Calculated properties

r²SCAN predicts that trigonal actinium protactinium platinum germanide AcPaPt2Ge2 (space group No. 164) has a number of 5f electrons per protactinium atom in filled states of 1.7, an occupied Pa 5f band centre relative to E_F of -1.48 eV, a number of 5d electrons per platinum atom in filled states of 8.8, an occupied Pt 5d band centre relative to E_F of -3.84 eV, a number of 4s electrons per germanium atom in filled states of 1.3 and an occupied Ge 4s band centre relative to E_F of -9.03 eV. r²SCAN predicts that rhombohedral Ca2Rh3Au intermetallic (space group No. 166) has a number of 4d electrons per rhodium atom in filled states of 8.5, an occupied Rh 4d band centre relative to E_F of -2.12 eV, a number of 5d electrons per gold atom in filled states of 9.6 and an occupied Au 5d band centre relative to E_F of -5.23 eV. r²SCAN gives orthorhombic niobium rhodium arsenide NbRhAs2 (space group No. 62) a number of 4d electrons per niobium atom in filled states of 4.4, an occupied Nb 4d band centre relative to E_F of -2.81 eV, a number of 4d electrons per rhodium atom in filled states of 8.3, an occupied Rh 4d band centre relative to E_F of -2.86 eV, a number of 4s electrons per arsenic atom in filled states of 1.5 and an occupied As 4s band centre relative to E_F of -11.84 eV. r²SCAN predicts that Y3Ga4Ge2 (space group C2/m) has a number of 4s electrons per germanium atom in filled states of 1.2, an occupied Ge 4s band centre relative to E_F of -9.51 eV, a number of 4p electrons per germanium atom in filled states of 2.9 and an occupied Ge 4p band centre relative to E_F of -3.53 eV. r²SCAN gives orthorhombic niobium gallium germanide NbGaGe (space group No. 63) a number of 4s electrons per germanium atom in filled states of 1.3, an occupied Ge 4s band centre relative to E_F of -9.49 eV, a number of 4p electrons per germanium atom in filled states of 2.6 and an occupied Ge 4p band centre relative to E_F of -4.25 eV. r²SCAN predicts that monoclinic lanthanum nitride La6N5 (space group No. 12) has a number of 5d electrons per lanthanum atom in filled states of 1.6, an occupied La 5d band centre relative to E_F of -2.42 eV, a number of 4f electrons per lanthanum atom in filled states of 0.2, an occupied La 4f band centre relative to E_F of -2.35 eV, a number of 2p electrons per nitrogen atom in filled states of 3.9 and an occupied N 2p band centre relative to E_F of -2.68 eV. r²SCAN+rVV10 predicts that triclinic C20H22Br2N2O2 (space group No. 2) has a number of 2p electrons per carbon atom in filled states of 2.8, a DOS-weighted average of E − E_VBM over occupied C 2p states of -5.01 eV, a number of 1s electrons per hydrogen atom in filled states of 0.6, a DOS-weighted average of E − E_VBM over occupied H 1s states of -5.80 eV, a number of 2p electrons per oxygen atom in filled states of 5.0 and a DOS-weighted average of E − E_VBM over occupied O 2p states of -3.36 eV. r²SCAN+rVV10 predicts that monoclinic (H3O)2UF6 (space group No. 12) has a number of 1s electrons per hydrogen atom in filled states of 0.4, a DOS-weighted average of E − E_VBM over occupied H 1s states of -10.73 eV, a number of 2p electrons per fluorine atom in filled states of 5.5 and a DOS-weighted average of E − E_VBM over occupied F 2p states of -5.51 eV. r²SCAN+U gives monoclinic yttrium manganese hafnium oxide Y2MnHfO6 (space group No. 14) a number of 4d electrons per yttrium atom in filled states of 1.2, a DOS-weighted average of E − E_VBM over occupied Y 4d states of -4.14 eV, a number of 3d electrons per manganese atom in filled states of 5.2, a DOS-weighted average of E − E_VBM over occupied Mn 3d states of -2.53 eV, a number of 5d electrons per hafnium atom in filled states of 1.7 and a DOS-weighted average of E − E_VBM over occupied Hf 5d states of -4.60 eV. r²SCAN gives Ba2Ag2Zn15 (space group R-3m) a number of 5p electrons per barium atom in filled states of 6.0, an occupied Ba 5p band centre relative to E_F of -13.21 eV, a number of 4d electrons per silver atom in filled states of 9.9, an occupied Ag 4d band centre relative to E_F of -5.20 eV, a number of 3d electrons per zinc atom in filled states of 10 and an occupied Zn 3d band centre relative to E_F of -7.53 eV. r²SCAN predicts that tetragonal Pd7SnAs2Te2 (space group No. 139) has a number of 4d electrons per palladium atom in filled states of 9.2, an occupied Pd 4d band centre relative to E_F of -3.50 eV, a number of 5s electrons per tin atom in filled states of 1.4, an occupied Sn 5s band centre relative to E_F of -7.99 eV, a number of 5p electrons per tin atom in filled states of 2.6 and an occupied Sn 5p band centre relative to E_F of -4.38 eV. r²SCAN gives BaTc2F11 (space group I4/mcm) a number of 5p electrons per barium atom in filled states of 6.0, a DOS-weighted average of E − E_VBM over occupied Ba 5p states of -10.76 eV, a number of 4d electrons per technetium atom in filled states of 4.4, a DOS-weighted average of E − E_VBM over occupied Tc 4d states of -3.97 eV, a number of 2p electrons per fluorine atom in filled states of 5.5 and a DOS-weighted average of E − E_VBM over occupied F 2p states of -4.15 eV. r²SCAN gives monoclinic Co2Ni3Rh2 intermetallic (space group No. 12) a number of 3d electrons per cobalt atom in filled states of 7.6, an occupied Co 3d band centre relative to E_F of -2.96 eV, a number of 3d electrons per nickel atom in filled states of 8.8, an occupied Ni 3d band centre relative to E_F of -2.32 eV, a number of 4d electrons per rhodium atom in filled states of 8.3 and an occupied Rh 4d band centre relative to E_F of -3.11 eV. r²SCAN gives orthorhombic lutetium palladium telluride Lu7Pd2Te2 (space group No. 44) a number of 5d electrons per lutetium atom in filled states of 2.1, an occupied Lu 5d band centre relative to E_F of -2.14 eV, a number of 4f electrons per lutetium atom in filled states of 14, an occupied Lu 4f band centre relative to E_F of -5.38 eV, a number of 4d electrons per palladium atom in filled states of 9.2 and an occupied Pd 4d band centre relative to E_F of -3.83 eV. r²SCAN gives tetragonal rubidium copper carbide RbCuC2 (space group No. 131) a number of 4p electrons per rubidium atom in filled states of 6.0, a DOS-weighted average of E − E_VBM over occupied Rb 4p states of -10.36 eV, a number of 3d electrons per copper atom in filled states of 9.6, a DOS-weighted average of E − E_VBM over occupied Cu 3d states of -1.28 eV, a number of 2p electrons per carbon atom in filled states of 3.3 and a DOS-weighted average of E − E_VBM over occupied C 2p states of -2.78 eV. r²SCAN predicts that hexagonal zirconium lead antimonide Zr5Pb3Sb (space group No. 193) has a number of 4d electrons per zirconium atom in filled states of 3.1, an occupied Zr 4d band centre relative to E_F of -1.76 eV, a number of 6s electrons per lead atom in filled states of 1.5, an occupied Pb 6s band centre relative to E_F of -9.20 eV, a number of 6p electrons per lead atom in filled states of 2.9 and an occupied Pb 6p band centre relative to E_F of -2.61 eV.